Simulation summary

[DFT-r2SCAN] monoclinic La-Ir-Zn compound La₂IrZn₂ (space group No. 12): per-atom electron population of the occupied La(5d) states = 2.4, centre of gravity of the occupied La 5d states with respect to the Fermi energy = -2.14 eV, per-atom electron population of the occupied La(4f) states = 0.2, centre of gravity of the occupied La 4f states with respect to the Fermi energy = -1.83 eV, per-atom electron population of the occupied Ir(5d) states = 8.2, centre of gravity of the occupied Ir 5d states with respect to the Fermi energy = -2.59 eV
[DFT-r2SCAN] Mo4Al17 (space group C2/c): per-atom electron population of the occupied Mo(4d) states = 5.8, centre of gravity of the occupied Mo 4d states with respect to the Fermi energy = -2.04 eV, per-atom electron population of the occupied Al(3p) states = 2.1, centre of gravity of the occupied Al 3p states with respect to the Fermi energy = -4.11 eV
[DFT-r2SCAN] hexagonal Pd-Ag-Au compound PdAg₆Au (space group No. 187): per-atom electron population of the occupied Pd(4d) states = 9.6, centre of gravity of the occupied Pd 4d states with respect to the Fermi energy = -2.09 eV, per-atom electron population of the occupied Ag(4d) states = 9.9, centre of gravity of the occupied Ag 4d states with respect to the Fermi energy = -4.61 eV, per-atom electron population of the occupied Au(5d) states = 9.8, centre of gravity of the occupied Au 5d states with respect to the Fermi energy = -4.38 eV
[DFT-r2SCAN] Hf2ZrSn (space group Cmcm): per-atom electron population of the occupied Hf(5d) states = 3.1, centre of gravity of the occupied Hf 5d states with respect to the Fermi energy = -1.63 eV, per-atom electron population of the occupied Zr(4d) states = 3.0, centre of gravity of the occupied Zr 4d states with respect to the Fermi energy = -1.53 eV, per-atom electron population of the occupied Sn(5s) states = 1.3, centre of gravity of the occupied Sn 5s states with respect to the Fermi energy = -7.86 eV
[DFT-r2SCAN] tetragonal Zr-Ir-Sn compound Zr₂Ir₂Sn (space group No. 127): per-atom electron population of the occupied Zr(4d) states = 3.0, centre of gravity of the occupied Zr 4d states with respect to the Fermi energy = -2.89 eV, per-atom electron population of the occupied Ir(5d) states = 8.0, centre of gravity of the occupied Ir 5d states with respect to the Fermi energy = -2.95 eV, per-atom electron population of the occupied Sn(5s) states = 1.4, centre of gravity of the occupied Sn 5s states with respect to the Fermi energy = -7.84 eV
[DFT-r2SCAN] tetragonal yttrium palladium copper germanide (YPdCuGe₂) (space group No. 119): per-atom electron population of the occupied Ge(4s) states = 1.4, centre of gravity of the occupied Ge 4s states with respect to the Fermi energy = -9.31 eV, per-atom electron population of the occupied Ge(4p) states = 3.1, centre of gravity of the occupied Ge 4p states with respect to the Fermi energy = -3.49 eV
[r2SCAN+U] CeAm2O4 (space group Pbam): per-atom electron population of the occupied Am(5f) states = 6.5, centre of gravity of the occupied Am 5f states with respect to the Fermi energy = -0.66 eV, per-atom electron population of the occupied O(2p) states = 4.7, centre of gravity of the occupied O 2p states with respect to the Fermi energy = -4.50 eV
[DFT-r2SCAN] trigonal Mn-Fe compound Mn₂Fe₇ (space group No. 164): per-atom electron population of the occupied Mn(3d) states = 5.7, centre of gravity of the occupied Mn 3d states with respect to the Fermi energy = -2.12 eV, per-atom electron population of the occupied Fe(3d) states = 6.7, centre of gravity of the occupied Fe 3d states with respect to the Fermi energy = -2.37 eV